Computed values

interstitial H near the interface of Al2O3 on As-terminated GaAs(001), 8.8 Å into the GaAs from interface 1, the upper As-terminated (001) face of GaAs against Al2O3, bonded to 1 As + 1 Ga at charge +1, bonded to 1 Ga at charge -1 / HSE06 (remark: one site in one model; a metastable level; this method missed its lab check; includes rebonding) / ΔQ between the relaxed geometries of charge states 0 and -1: 9.5 amu^½ Å
ZnO, Va_Zn–F_O pair, net spin 2 μB at charge +1 and 1 μB at charge 0 / r²SCAN (remark: one charge would lose its carrier to a band; depends on the cell's size) / mass-weighted atomic displacement between the relaxed +1 and 0 charge states: 0.75 amu^½ Å / largest atom displacement on changing charge state, +1/0: 0.05 angstrom
monoclinic ZrO2, Ti_Zr defect, net spin 2 μB at charge +2 and 1 μB at charge +1 / HSE06 (remark: the same atoms are lower as another defect) / mass-weighted atomic displacement between the relaxed +2 and +1 charge states: 2.59 amu^½ Å / largest atom displacement on changing charge state, +2/+1: 0.24 angstrom
Ge, Tc_Ge defect, net spin 1 μB at charge 0 and 0 μB at charge -1 / HISS / mass-weighted atomic displacement between the relaxed 0 and -1 charge states: 0.99 amu^½ Å / largest atom displacement on changing charge state, 0/-1: 0.04 angstrom
zinc-blende GaP (F-43m), vacancy of P, net spin 0 μB at charge -1 and 1 μB at charge -2 / DD-r2SCAN (remark: one charge is never the lowest (negative U)) / mass-weighted atomic displacement between the relaxed -1 and -2 charge states: 3.51 amu^½ Å / largest atom displacement on changing charge state, -1/-2: 0.20 angstrom
4H-SiC (P63mc), N on C's site next to O on C's site, on the hexagonal site of C and the quasi-cubic site of C, net spin 0 μB at charge +1 and 1 μB at charge 0, in a metastable form at charge +1 / DD-r2SCAN (remark: one charge is never the lowest (negative U)) / mass-weighted atomic displacement between the relaxed +1 and 0 charge states: 2.95 amu^½ Å / largest atom displacement on changing charge state, +1/0: 0.59 angstrom
GaN, Zn_Ga–Fe_Ga pair, net spin 4 μB at charge 0 and 5 μB at charge -1, in a metastable form at charge 0 / DD-r2SCAN / mass-weighted atomic displacement between the relaxed 0 and -1 charge states: 1.19 amu^½ Å / largest atom displacement on changing charge state, 0/-1: 0.08 angstrom
monoclinic HfO2 (P21/c, No. 14), Si_Hf–Nb_Hf pair, net spin 1 μB at charge 0 and 2 μB at charge -1, in a metastable form at charge 0 / HSE06 / mass-weighted atomic displacement between the relaxed 0 and -1 charge states: 1.49 amu^½ Å / largest atom displacement on changing charge state, 0/-1: 0.10 angstrom
interstitial oxygen near the interface between amorphous SiO2 and the underlying amorphous InGaZnO4, 4.7 Å into the amorphous InGaZnO4 from interface 1, bonded to 1 In + 1 O + 1 Zn at charge +2, bonded to 1 Ga + 1 In + 1 Zn at charge -2 / HSE06 (remark: one site in one model; not converged with the cell's size; its depth differs with its charge; this method missed its lab check; includes rebonding) / ΔQ between the relaxed geometries of charge states +2 and +1: 17.7 amu^½ Å
AlN, N_i defect, net spin 1 μB at charge 0 and 0 μB at charge -1 / HISS / mass-weighted atomic displacement between the relaxed 0 and -1 charge states: 3.47 amu^½ Å / largest atom displacement on changing charge state, 0/-1: 0.53 angstrom
alpha-Al2O3, Re_Al defect, net spin 1 μB at charge -3 and 0 μB at charge -4 / DD-r2SCAN (remark: one charge is never the lowest (negative U); an unsure charge correction) / mass-weighted atomic displacement between the relaxed -3 and -4 charge states: 5.44 amu^½ Å / largest atom displacement on changing charge state, -3/-4: 0.60 angstrom
missing oxygen atom near the interface of o-HfO2(100) on a-Al2O3, 3.9 Å into the amorphous Al2O3 from interface 2, at a site bonded to 3 Al / HSE06 (remark: one site in one model; a nearby site is lower; a lower state of another sort isn't counted; includes a wider rearrangement of the stack; not converged with the cell's size; a lower structure may be missing; this method missed its lab check; includes rebonding) / ΔQ between the relaxed geometries of charge states +2 and 0: 14.8 amu^½ Å
InGaZnO4 (P2/m), vacancy of In next to interstitial H, with its cations ordered, on the In site with 6 O neighbours at a mean 2.19 Å, net spin 1 μB at charge +1 and 0 μB at charge 0 / HISS (remark: one charge is never the lowest (negative U)) / mass-weighted atomic displacement between the relaxed +1 and 0 charge states: 3.61 amu^½ Å / largest atom displacement on changing charge state, +1/0: 0.20 angstrom
monoclinic Ga2O3, H_i–C_O pair, on the O site with 3 Ga neighbours at a mean 1.91 Å, net spin 1 μB at charge 0 and 0 μB at charge -1 / HISS (remark: one charge is never the lowest (negative U)) / mass-weighted atomic displacement between the relaxed 0 and -1 charge states: 2.40 amu^½ Å / largest atom displacement on changing charge state, 0/-1: 0.15 angstrom
sinoite (Si2N2O), Bi_Si defect, net spin 1 μB at charge -2 and 0 μB at charge -3, in a metastable form at charge -2 / HSE06 (remark: it has rearranged away from the named sites; one charge is never the lowest (negative U); the same atoms are lower as another defect) / mass-weighted atomic displacement between the relaxed -2 and -3 charge states: 16.64 amu^½ Å / largest atom displacement on changing charge state, -2/-3: 1.04 angstrom
an O dangling bond (backed by two Al) near the interface of amorphous Al2O3 on monolayer MoS2, 1.2 Å into the amorphous Al2O3 from interface 1 / HSE06+D3(BJ) (remark: one site in one model; a metastable level; the defect moves or rebonds away from this site; includes a wider rearrangement of the stack; not converged with the cell's size; its depth differs with its charge; this method missed its lab check; includes rebonding) / ΔQ between the relaxed geometries of charge states +1 and 0: 7.2 amu^½ Å
β-Si3N4 (P63/m, No. 176), H_i–Va_N pair, on the N site with 3 Si neighbours at a mean 1.74 Å, net spin 0 μB at charge -2 and 1 μB at charge -3 / HISS / mass-weighted atomic displacement between the relaxed -2 and -3 charge states: 1.81 amu^½ Å / largest atom displacement on changing charge state, -2/-3: 0.17 angstrom
hexagonal La2O3 (P-3m1), N on O's site, net spin 1 μB at charge +4 and 2 μB at charge +3, in a metastable form at charge +4 / HISS (remark: may be a broken-symmetry spin state; one charge is never the lowest (negative U)) / mass-weighted atomic displacement between the relaxed +4 and +3 charge states: 3.66 amu^½ Å / largest atom displacement on changing charge state, +4/+3: 0.11 angstrom
HfSiO4 (I41/amd), Sb on Hf's site, net spin 0 μB at charge +1 and 1 μB at charge 0 / DD-r2SCAN (remark: one charge is never the lowest (negative U)) / mass-weighted atomic displacement between the relaxed +1 and 0 charge states: 1.85 amu^½ Å / largest atom displacement on changing charge state, +1/0: 0.12 angstrom
CuAu-I ordered InGaAs2, Ti_Ga defect, net spin 0 μB at charge +1 and 1 μB at charge 0 / r²SCAN (remark: one charge would lose its carrier to a band) / mass-weighted atomic displacement between the relaxed +1 and 0 charge states: 1.42 amu^½ Å / largest atom displacement on changing charge state, +1/0: 0.05 angstrom
tungsten on the gallium site near the interface of a-Al2O3 on a-InGaZnO4, 0.6 Å into the amorphous InGaZnO4 from interface 2, at a site bonded to 5 O / HSE06 (remark: one site in one model; one charge is only metastable; the glass itself may hold the carrier; not converged with the cell's size; an unsure charge correction; includes rebonding) / ΔQ between the relaxed geometries of charge states +2 and 0: 17.7 amu^½ Å
interstitial H near the pseudomorphic Al0.5Ga0.5N/GaN(0001) interface, 2.4 Å into the Al0.5Ga0.5N from interface 1, the Ga face, (0001), of GaN against Al0.5Ga0.5N, bonded to 1 N at charge +1, bonded to 1 Al + 2 Ga at charge -1 / HSE06 (remark: one site in one model; this method missed its lab check; includes rebonding) / ΔQ between the relaxed geometries of charge states +1 and -1: 7.1 amu^½ Å
tetragonal SrTiO3 (I4/mcm), Ru on Ti's site, net spin 3 μB at charge +1 and 2 μB at charge 0 / HISS (remark: depends on the cell's size; may include a distortion of the host itself) / mass-weighted atomic displacement between the relaxed +1 and 0 charge states: 1.43 amu^½ Å / largest atom displacement on changing charge state, +1/0: 0.10 angstrom
MgO, Fe_Mg defect, net spin 4 μB at charge +2 and 5 μB at charge +1 / r²SCAN / mass-weighted atomic displacement between the relaxed +2 and +1 charge states: 1.47 amu^½ Å / largest atom displacement on changing charge state, +2/+1: 0.15 angstrom